First-principles data

zinc diselenite [Pbcn, #60] | DFT-r2SCAN | rms displacement along one axis at 0 K (Zn) 0.045 Å | rms displacement along one axis at 0 K (Se) 0.039 Å | rms displacement along one axis at 0 K (O) 0.064 Å
β-lutetium pyrosilicate | DFT-r2SCAN | rms displacement along one axis at 0 K (Lu) 0.030 Å | rms displacement along one axis at 0 K (Si) 0.039 Å | rms displacement along one axis at 0 K (O) 0.056 Å